Computed values

additional silicon atom in the amorphous Ru50Ti50 matrix, largest interstitial voids as initial sites, relaxed, arithmetic mean over sites by DFT-r2SCAN (remark: a learned potential made the glass) -> Bader charge of Si at the transition state of the easiest hop -0.34 e, volume of the Bader basin of Si at the easiest hop's saddle 15.5 Å3, magnetic moment of Si at the easiest hop's saddle 0 μ_B, nearest-neighbor distance of Si at the saddle point of the lowest-barrier hop 2.33 Å
polar Pca2_1 Hf0.5Zr0.5O2(001) slab between the Ti faces of two TiN(111) electrodes shorted together, film 8 cation planes thick, ordered alloy, rock-salt TiN strained in-plane to the film, abrupt one-domain model, polarization measured against cubic fluorite, Mo-for-metal substitution in the electrode's first plane at the top interface, polarization toward the top interface by RPBE on r²SCAN+rVV10 geometries (remark: not checked against measurements; the reference film became distorted at an interface) -> shift of the top interface's electron barrier from the unmodified interface's 1.45 eV
Mn on the Ni site at the (111) twin boundary in MnP-type NiSi, with 0.88 solute atoms per square nanometre by DFT-r2SCAN -> nearest-neighbor Mn-Si distance (shortest) 2.42 Å, nearest-neighbor Mn-Ni distance (shortest) 2.71 Å, segregation-induced normal expansion of the grain boundary, relative to the undecorated boundary 0.01 Å, m_Mn, magnetic moment of the Mn solute 2.78 μ_B
amorphous ternary oxide containing indium and zinc in a mole ratio of 1 to 5, O atom (bonded to 1 In and 3 Zn; 2.94 Å from the defect) at an O vacancy holding one H (charge +1; as H on metal; the missing O was bonded to 4 Zn; nearest metals Zn at 1.9 Å, Zn at 2.0 Å, Zn at 2.1 Å, Zn at 3.1 Å and Zn at 3.1 Å) by LAK on r²SCAN geometries (remark: such values missed their lab check; a learned potential made the glass) -> ¹⁷O quadrupole coupling constant (C_Q) -1.40 MHz
La/Cl co-substituted polar orthorhombic ZrO2, La at 6.25% of the cation sublattice and Cl at 3.12% of the anion sublattice, zero stress, one Zr30La2O62Cl2 special quasirandom structure (SQS) by DFT-HSE06 (remark: not checked against measurements) -> mean high-frequency relative permittivity 4.69
reaction Hf(CH3O)(MeCp)2(CH3)* → Hf(CH3O)(MeCp)2* + CH3* on Hf/N-terminated HfN(100) by harmonic transition-state theory on rev-vdW-DF2 (remark: this method missed its lab check on barriers; DFT didn't follow the whole path) -> log10 of the forward rate coefficient in s⁻¹ at 200 °C 3.4, log10 of the forward rate coefficient in s⁻¹ at 300 °C 4.9, log10 of the forward rate coefficient in s⁻¹ at 400 °C 6.0, log10 of the backward rate constant in site⁻¹ s⁻¹ at 300 °C and unit coverages 3.6, log10 of the fraction of gas-phase collisions with the surface that lead to reaction at 300 °C 0.0
Zr adatom on Os(0001) by DFT-PBEsol (remark: the same calculation in r2SCAN+rVV10 missed its lab check on barriers) -> ΔE_hop, easy direction 0.416 eV
CoH(PF3)4 adsorbed on Co/Si-terminated CoSi(100) precovered with 2.6 PF3 per nm², 1.56 nm² cell by rev-vdW-DF2 -> net atoms-in-molecules (AIM) charge of the adsorbate -0.12 e, change in surface work function after adsorption -0.29 eV, highest harmonic wavenumber of the adsorbate 1834 cm⁻¹